DFT results

Calculations on RuHfTe (space group F-43m, #216) with r2SCAN yield an electronic contribution to the dielectric constant from r2SCAN of 15.81. Calculations on PbTiI6 (space group P-1) with r2SCAN yield an electronic contribution to the dielectric constant from r2SCAN of 7.98. With r2SCAN, we obtain for LuBaHO2 (space group P3221, #154) an electronic contribution to the dielectric constant from r2SCAN of 4.12. Calculations on NiHfGe (space group F-43m, #216) with r2SCAN yield an electronic contribution to the dielectric constant from r2SCAN of 17.49. With r2SCAN, we obtain for ScLuN2 (space group R-3m, #166) an electronic contribution to the dielectric constant from r2SCAN of 10.76. Calculations on Mo3TiZn4O12 (space group Cm, #8) with r2SCAN yield an electronic contribution to the dielectric constant from r2SCAN of 5.80. Calculations on Ta2Zn3O8 (space group C2/c, #15) with r2SCAN yield an electronic contribution to the dielectric constant from r2SCAN of 4.15. With r2SCAN, we obtain for V2O5 (space group P4/n, #85) an electronic contribution to the dielectric constant from r2SCAN of 5.51. Measurements on V2O5 (Pmmn) find an electronic permittivity of 4. Calculations on Al6Mg9Na8SiP16 (space group P1, #1) with r2SCAN yield an electronic contribution to the dielectric constant from r2SCAN of 6.28. Calculations on Al2ZnO4 spinel (space group Fd-3m, #227) with r2SCAN yield an electronic contribution to the dielectric constant from r2SCAN of 3.22. With r2SCAN, we obtain for As18H16S22 (space group P1, #1) an electronic contribution to the dielectric constant from r2SCAN of 4.80. With r2SCAN, we obtain for HgCu2O4 (space group I41/a, #88) an electronic contribution to the dielectric constant from r2SCAN of 11.13. Calculations on MgBe3O4 (space group I-42m) with r2SCAN yield an electronic contribution to the dielectric constant from r2SCAN of 2.94. With r2SCAN, we obtain for zinc-blende GaN (space group F-43m) an electronic contribution to the dielectric constant from r2SCAN of 5.50. In experiments on it, the electronic permittivity is 5.3 (zincblende, 300 K). With r2SCAN, we obtain for Al2ZnSiN4 (space group Pmn21, #31) an electronic contribution to the dielectric constant from r2SCAN of 4.50. Calculations on Zn3Hg3Se4S2 (space group P-421m, #113) with r2SCAN yield an electronic contribution to the dielectric constant from r2SCAN of 7.90. Calculations on CdZn3O4 (space group I-42m) with r2SCAN yield an electronic contribution to the dielectric constant from r2SCAN of 5.20. With r2SCAN, we obtain for Cs5As3O10 (space group C2/c, #15) an electronic contribution to the dielectric constant from r2SCAN of 2.64. Calculations on SnGaIn2HgP5 (space group C2, #5) with r2SCAN yield an electronic contribution to the dielectric constant from r2SCAN of 11.13. With r2SCAN, we obtain for Th2N2Te (space group I4/mmm) an electronic contribution to the dielectric constant from r2SCAN of 8.49. Calculations on Sn2AlLiF12 (space group P-31c, #163) with r2SCAN yield an electronic contribution to the dielectric constant from r2SCAN of 2.11. Calculations on HgAgLaCaO4 (space group P2/m, #10) with r2SCAN yield an electronic contribution to the dielectric constant from r2SCAN of 4.28. With r2SCAN, we obtain for SnMg2Se3 (space group C2/c, #15) an electronic contribution to the dielectric constant from r2SCAN of 9.96. Calculations on LiSr3AlAs2Se2 (space group P2/m) with r2SCAN yield an electronic contribution to the dielectric constant from r2SCAN of 6.19. With r2SCAN, we obtain for MoS2 (space group P-6m2, #187) an electronic contribution to the dielectric constant from r2SCAN of 10.27. Measurements on MoS2 (2H, P63/mmc) find an electronic permittivity of 15.2 (in the basal plane, infrared reflectivity). With r2SCAN, we obtain for Zr2LiN3 (space group Immm, #71) an electronic contribution to the dielectric constant from r2SCAN of 8.91. With r2SCAN, we obtain for BeZn20S20 (space group P1, #1) an electronic contribution to the dielectric constant from r2SCAN of 5.64. With r2SCAN, we obtain for CdBa2SeO6 (space group Fm-3m, #225) an electronic contribution to the dielectric constant from r2SCAN of 4.72. With r2SCAN, we obtain for Cd6OHS5Cl (space group P21/m, #11) an electronic contribution to the dielectric constant from r2SCAN of 4.91. With r2SCAN, we obtain for MoHgTe2 (space group P63/mmc, #194) an electronic contribution to the dielectric constant from r2SCAN of 15.30. Calculations on CsTeO2F (space group P21/c, #14) with r2SCAN yield an electronic contribution to the dielectric constant from r2SCAN of 2.90. With r2SCAN, we obtain for HfBa2O4 (space group I4/mmm, #139) an electronic contribution to the dielectric constant from r2SCAN of 4.07.